With DFT-r2SCAN, we obtain for a neutral gold vacancy (VAu) (next to 5 In and 1 Sb) in In3Au4Sb (I4/mmm, tetragonal) (32-atom supercell) (remark: doubtful) a DOS within ~0.4 eV of EF of 0.332 states/eV per atom. Calculations on neutral magnesium on the titanium site (MgTi) in Mg2TiO4 (magnesium orthotitanate) (Pbam, orthorhombic) (28 atoms per supercell, pure elements as reference) with DFT-HSE06 (remark: doubtful: it includes the strain energy of another functional's geometry) yield a defect formation enthalpy ΔHf of 8.27 eV. Calculations on a neutral Hf vacancy in HfZr3N (Pm-3m) (40-atom cell, from the pure elements) with AM05 (remark: doubtful: it includes the strain energy of another functional's geometry) yield a defect formation enthalpy ΔHf of 2.32 eV. With r2SCAN+SOC, we obtain for niobium substituting for titanium (NbTi) (site 1 of 2) in Ni3Ti-type Pd3Ti (1 in every 12 substituted) (remark: doubtful: it includes the strain energy of another functional's geometry) a substitution energy of 1.05 eV. With DFT-PBEsol, we obtain for Ni4Rh5 (I4/mmm, tetragonal) an elastic tensor component C13 of 197.6 GPa, an elastic tensor component C33 of 339.3 GPa, an elastic tensor component C44 of 159.5 GPa, a maximum spin magnetic moment on a single atom of 0.468 μB, a Poisson's ratio (Hill) of 0.297 and a vL (polycrystal) of 6.025 km s⁻¹. Calculations on Pt4RhCr (Cm, monoclinic) with DFT-PBEsol yield a crystal density of 18.14 g/cm³, a mean nearest-neighbor separation of 2.635 Å, an a-axis length of 10.27 Å, a b-axis lattice constant of 2.713 Å, a unit-cell parameter c of 6.384 Å and a conventional unit-cell parameter β of 105.8 degrees. With DFT-PBEsol, we obtain for AgCu2Co7 (Amm2, orthorhombic) a formation energy of 0.17 eV per atom. With DFT-HSE06, we obtain for nitrogen substituting for oxygen (NO) in CoCsC4O4 (I-4, tetragonal) (1 in every 16 substituted) (remark: doubtful) a theoretical largest gap near EF of 2.603 eV. With DFT-r2SCAN, we obtain for Cr2MnAg2S6 (010) (C2/m, monoclinic) (10.2 Å thick) a CBM depth below vacuum of 4.88 eV. With PET-OMat-S (machine-learned potential), we obtain for NiZr6Si5 (C2/m, monoclinic) (dopants close together) an E_int of the pair (< 0 for attraction) of 1.026 eV. Calculations on cobalt substituting for nickel (CoNi) (site 3 of 3) in Ni7Sc3B2 (C2/m, monoclinic) (1 in every 21 substituted) with DFT-r2SCAN yield a DOS within ~0.4 eV of EF of 0.528 states/eV per atom. With HISS, we obtain for Sc6Ag5AuAl6 (P3) a theoretical E_gap of 0.00 eV. Calculations on As substituting for P (next to 3 B and 1 Ga) in GaB2P2Sb (P3m1) (1 in 8) with DFT-HSE06 (remark: doubtful: it includes the strain energy of another functional's geometry) yield a substitution energy of -0.05 eV. Calculations on Co substituting for Cr in Tl2Cr2PbO8 (R-3m) (1 in 4) with DFT (LDA) yield a net spin magnetisation per cell of 1 μB and a maximum spin magnetic moment on a single atom of 0.460 μB. With DFT-r2SCAN, we obtain for bismuth substituting for molybdenum (BiMo) (next to 6 Se) in a sheet of Mo2NbSe4Te2 (1 in every 6 substituted) a work function φ of 5.36 eV. With MACE-MPA-0 (machine-learned potential), we obtain for a neutral magnesium vacancy (VMg) in ordered Mg0.5Zn0.5Pd (P4/mmm, tetragonal) (32 atoms per supercell, pure elements as reference) (remark: doubtful: it relaxed to a cell whose proportions differ from the given one's by over 8%) a defect formation enthalpy ΔHf of 2.19 eV. Calculations on Ca substituting for Cd in chalcopyrite CdGeAs2 (I-42d) (1 in 10) with DFT-r2SCAN yield a substitution energy of -1.23 eV. Calculations on ZnCo4 (110) (I4/m, tetragonal) (11.8 Å thick) with MACE-MPA-0 (machine-learned potential) yield a surface energy γ of 2.34 J/m^2. With MACE-MPA-0 (machine-learned potential), we obtain for Au5Hf (C2/m, monoclinic) an average volume per atom of 18.4 Å³/atom. Calculations on Ni8Co4FeMn (Cm, monoclinic) with MEAM (force field) yield a Hill shear modulus of 83.43 GPa, a modulus of elasticity (Hill average) of 219.7 GPa, a maximum phonon frequency at Γ (simulation cell) of 305.2 cm-1, a mixing energy relative to FeCo2Ni4 and MnCo2Ni4 in the R3m structure of -2.587 meV/atom, a Poisson's ratio (Hill) of 0.317 and a vL (polycrystal) of 5.987 km s⁻¹. Calculations on a neutral gallium vacancy (VGa) (site 2 of 2) in SnGa2MgN4 (Pm, monoclinic) (32-atom supercell) with DFT-r2SCAN yield a net spin magnetisation per cell of 3 μB and a maximum spin magnetic moment on a single atom of 0.689 μB. With DFT-PBEsol, we obtain for a neutral Pd vacancy in HfPd4In3 (I4/mmm) (32-atom cell, from the pure elements) a defect formation enthalpy ΔHf of 1.34 eV. With DFT-PBEsol, we obtain for Pt5Rh6Ta (010) (Cmmm, orthorhombic) (11.6 Å thick) a surface energy γ of 2.38 J/m^2. Calculations on NiPtY (10-10) (P-62m, hexagonal) (17.6 Å thick) with DFT-HSE06 yield a theoretical E_gap of 0.00 eV.